Computed values

compound  space group  system  theory  computed band gap [eV]  lab value
LaZn2Al2  I4/mmm  -  r2SCAN  0.00  -
LuHBr2  P63/mmc  -  vdW-DF-C09  3.37  -
Mg$_{3}$Rh$_{2}$PtIn$_{3}$  P$\bar{6}$2m  -  HISS  0.00  -
trigonal YMn2O6  P-31m  -  HSE06  0.00  -
SrGa$_{4}$O$_{7}$  C2/c  +0.75% uniaxial strain along [010]  SCAN0  5.33  -
ZrMo3S5Te3  P3m1  -  r2SCAN+D3(BJ)  0.00  -
ordered BeSe$_{0.25}$Te$_{0.75}$  P$\bar{4}$m2  -  r2SCAN  2.30  -
MgCuP  P$\bar{6}$2m  -  vdW-DF3-opt1  0.00  -
Ga$_{2}$NP  Cm  -  r2SCAN+D3(BJ)  0.00  -
YZrP2  R-3m  -  HSE06  0.00  -
Hf$_{2}$SnSSe$_{5}$  P3m1  -  DD-r2SCANH  1.30  -
Ni$_{2}$CuAl$_{3}$  Cmmm  at 20 GPa  r2SCAN+rVV10  0.00  -
ScPt2In  P63/mmc  -  HSE06  0.00  -
La$_{2}$NCl  R$\bar{3}$m  -  HSE06  0.00  -
LuZrGe4  Pm  -  HSE06  0.00  -
hexagonal Fe$_{3}$Sn  -  -  HSE12  0.00  -
TiSi$_{3}$C$_{4}$  P3m1  +0.8% uniaxial strain along [0001]  DD-RSH-CAM  1.61  -
Cs$_{3}$K$_{2}$AgSb$_{2}$  R$\bar{3}$m  -4.5% biaxial strain in the (0001) plane, other dimensions held  LDA  1.26  -
Cd4SSe3  P-43m  -  LDA (VWN)  0.38  -
Hg$_{3}$ZnSTe$_{3}$  Amm2  -  HSE06  0.16  -
SiH4  C2/c  at 8 GPa  MS2  4.41  -
Ti$_{2}$Pt$_{2}$Ni$_{2}$InAl  P$\bar{4}$m2  -0.5% uniaxial strain along [001]  r2SCAN+rVV10  0.00  -
ordered Ta$_{0.2}$Nb$_{0.8}$  I4/mmm  -  HSE06  0.00  -
ZnI$_{2}$  P$\bar{3}$m1  on the lattice of ZnAt2  DD-r2SCANH  3.77  unstrained ZnI2 (I41/acd): band gap 4.75 eV